Q: What does r2SCAN+rVV10 with HSE06 band edges give for a Se-for-P substitution in orthorhombic silicon diphosphide (space group Pbam) (Wyckoff position 4h (0.04, 0.88, 0.5))?
A: The transition level ε(+/0) measured from the VBM is 1.82 eV and the transition level ε(+/0) measured down from the CBM is 0.05 eV.

Q: What does HSE06 hybrid DFT give for a Cl-for-O substitution in Bi₂O₂(SeO₄) (space group Ccce) (Wyckoff position 8h (0.25, 0, 0.01))?
A: The transition level ε(+/−) measured from the VBM is 2.39 eV and the transition level ε(+/−) measured down from the CBM is 1.14 eV.

Q: What does HSE06 hybrid DFT give for As vacancy in Sr4As2O (space group I4/mmm) (remark: further charges may be stable)?
A: The transition level ε(3+/2+) measured from the VBM is 0.09 eV, the transition level ε(3+/2+) measured down from the CBM is 1.74 eV, the transition level ε(2+/+) measured from the VBM is 0.91 eV, the transition level ε(2+/+) measured down from the CBM is 0.92 eV, the transition level ε(+/0) measured from the VBM is 1.83 eV and the transition level ε(+/0) measured down from the CBM is 0.00 eV.

Q: What does HSE06 hybrid DFT give for interstitial H in Ca4(CN2)N2 (space group Pnma)?
A: The transition level ε(+/−) measured from the VBM is 1.99 eV and the transition level ε(+/−) measured down from the CBM is 0.79 eV.

Task: estimate the DD-RSH-CAM result for N on S's site in Mg2CdZnS4 (space group I-42m) (remark: further charges may be stable).
Answer: transition level ε(3+/2+) measured from the VBM 0.08 eV, transition level ε(3+/2+) measured down from the CBM 4.23 eV, transition level ε(2+/+) measured from the VBM 0.95 eV, transition level ε(2+/+) measured down from the CBM 3.36 eV, transition level ε(+/−) measured from the VBM 1.57 eV and transition level ε(+/−) measured down from the CBM 2.74 eV

Q: What does r2SCAN with HSE06 band edges give for an O-for-As substitution in CaZn₂As₂ (space group P3̄m1)?
A: The transition level ε(+/−) measured from the VBM is 0.56 eV and the transition level ε(+/−) measured down from the CBM is 0.72 eV.

Q: What does r2SCAN+rVV10 with HSE06 band edges give for interstitial S in AsSF (space group P2₁/m) (remark: further charges may be stable)?
A: The transition level ε(2+/0) measured from the VBM is 0.11 eV, the transition level ε(2+/0) measured down from the CBM is 3.33 eV, the transition level ε(0/2−) measured from the VBM is 2.52 eV and the transition level ε(0/2−) measured down from the CBM is 0.93 eV.

Q: What does HSE06 hybrid DFT give for O on N's site in Ba3Sr3Sb2N2 (space group P63/mmc)?
A: The transition level ε(+/0) measured from the VBM is 1.34 eV and the transition level ε(+/0) measured down from the CBM is 0.00 eV.

Q: What does HSE06 hybrid DFT give for H in an interstitial position in Cd₂AsCl₂ (space group P2₁/c)?
A: The transition level ε(+/−) measured from the VBM is 0.92 eV and the transition level ε(+/−) measured down from the CBM is 0.99 eV.

Q: What does r2SCAN with HSE06 band edges give for a S-for-P substitution in CoP₂ (cobalt diphosphide) (space group P2₁/c) (4e site (0.34, 0.63, 0.13))?
A: The transition level ε(+/0) measured from the VBM is 0.75 eV and the transition level ε(+/0) measured down from the CBM is 0.02 eV.

Task: estimate the r2SCAN with HSE06 band edges result for a Co-for-Ga substitution in CdGaON (space group Pca2₁).
Answer: transition level ε(2+/+) measured from the VBM 0.38 eV, transition level ε(2+/+) measured down from the CBM 1.27 eV, transition level ε(+/0) measured from the VBM 1.05 eV and transition level ε(+/0) measured down from the CBM 0.60 eV

Task: estimate the r2SCAN+rVV10 with HSE06 band edges result for a Sn antisite on the S site in berndtite (tin disulfide) (space group P3̄m1) (remark: further charges may be stable).
Answer: transition level ε(4+/2+) measured from the VBM 1.25 eV, transition level ε(4+/2+) measured down from the CBM 1.06 eV, transition level ε(2+/0) measured from the VBM 1.63 eV, transition level ε(2+/0) measured down from the CBM 0.69 eV, transition level ε(0/2−) measured from the VBM 2.01 eV and transition level ε(0/2−) measured down from the CBM 0.31 eV

Task: estimate the r2SCAN meta-GGA result for the C-Cl pair (C_Si–Cl_C) in 4H-silicon carbide (remark: C_Si–Cl_C can rearrange into a lower defect).
Answer: transition level ε(3+/2+) measured from the VBM 0.53 eV, transition level ε(2+/+) measured from the VBM 1.59 eV and transition level ε(+/0) measured from the VBM 2.15 eV

Task: estimate the HSE06 hybrid DFT result for the N-Y pair (N_O–Y_Ge) in quartz-type germanium dioxide (remark: N_O–Y_Ge(+3) can rearrange into a lower defect; N_O–Y_Ge(+3) may not be converged; N_O–Y_Ge can rearrange into a lower defect; the host may rearrange around N_O–Y_Ge(+2); a lower state of N_O–Y_Ge(+3) may be missing).
Answer: transition level ε(3+/2+) measured from the VBM 0.13 eV and transition level ε(3+/2+) measured down from the CBM 5.34 eV

Task: estimate the r2SCAN with HSE06 band edges result for a Mg-for-Cu substitution in ErCuS₂ (space group Pnma) (remark: 4f levels left out).
Answer: transition level ε(+/0) measured from the VBM 2.61 eV and transition level ε(+/0) measured down from the CBM 0.05 eV

Q: What does HSE06 hybrid DFT give for N on O's site in PdSeO4 (space group C2/c) (site 8f at 0.02 0.23 0.08)?
A: The transition level ε(+/0) measured from the VBM is 0.80 eV, the transition level ε(+/0) measured down from the CBM is 2.50 eV, the transition level ε(0/−) measured from the VBM is 2.65 eV and the transition level ε(0/−) measured down from the CBM is 0.66 eV.

Q: What does r2SCAN with HSE06 band edges give for a Co-for-Nb substitution in scheelite yttrium niobate (remark: further charges may be stable)?
A: The transition level ε(−/2−) measured from the VBM is 2.57 eV, the transition level ε(−/2−) measured down from the CBM is 2.89 eV, the transition level ε(2−/3−) measured from the VBM is 3.26 eV and the transition level ε(2−/3−) measured down from the CBM is 2.20 eV.

Task: estimate the HSE06 hybrid DFT result for C on Si's site next to interstitial F in alpha-quartz SiO2 (space group P3221) (remark: C_Si–F_i(+1) can rearrange into a lower defect; C_Si–F_i(0) can rearrange into a lower defect; C_Si–F_i can rearrange into a lower defect).
Answer: transition level ε(+/0) measured from the VBM 1.70 eV and transition level ε(+/0) measured down from the CBM 6.08 eV

Task: estimate the r2SCAN+rVV10 with HSE06 band edges result for Li on Sr's site in rock-salt SrS (space group Fm-3m).
Answer: transition level ε(0/−) measured from the VBM 0.63 eV and transition level ε(0/−) measured down from the CBM 2.81 eV

Task: estimate the DD-RSH-CAM result for a vacant Sb site in OsSbSe (space group P2₁/c).
Answer: transition level ε(0/−) measured from the VBM 0.67 eV, transition level ε(0/−) measured down from the CBM 0.95 eV, transition level ε(−/2−) measured from the VBM 1.02 eV, transition level ε(−/2−) measured down from the CBM 0.61 eV, transition level ε(2−/3−) measured from the VBM 1.34 eV and transition level ε(2−/3−) measured down from the CBM 0.29 eV

Q: What does r2SCAN+rVV10 with HSE06 band edges give for interstitial Te in Zn₂TeSe (space group P3m1) (remark: further charges may be stable)?
A: The transition level ε(2+/0) measured from the VBM is 0.07 eV and the transition level ε(2+/0) measured down from the CBM is 1.43 eV.

Q: What does DD-RSH-CAM give for a Zr-for-Lu substitution in Lu₃ScO₆ (space group R3̄)?
A: The transition level ε(2−/3−) measured from the VBM is 7.28 eV and the transition level ε(2−/3−) measured down from the CBM is 0.03 eV.

Q: What does HSE06 hybrid DFT give for N on O's site in Ti3Sn7O20 (space group Cmmm) (site 4h at 0.19 0 0.5)?
A: The transition level ε(0/−) measured from the VBM is 1.95 eV and the transition level ε(0/−) measured down from the CBM is 1.75 eV.

Task: estimate the HSE06 hybrid DFT result for a vacant Zn site in MgZn₄Se₅ (space group P3m1) (Wyck. 1b, frac. coords. 1/3 2/3 0.7) (remark: further charges may be stable).
Answer: transition level ε(2+/0) measured from the VBM 0.52 eV, transition level ε(2+/0) measured down from the CBM 1.99 eV, transition level ε(0/−) measured from the VBM 0.60 eV, transition level ε(0/−) measured down from the CBM 1.91 eV, transition level ε(−/2−) measured from the VBM 0.90 eV and transition level ε(−/2−) measured down from the CBM 1.61 eV